Calculated properties

r2SCAN meta-GGA predicts that Sr at the K position in buetschliite (K2CaC2O6) (1 in 8) has an a of 5.355 Å, a lattice constant c of 18.18 Å, a ⟨dNN⟩ (dopant site, 9-fold coordination) of 2.717 Å and a change in average atomic volume of -0.356 %.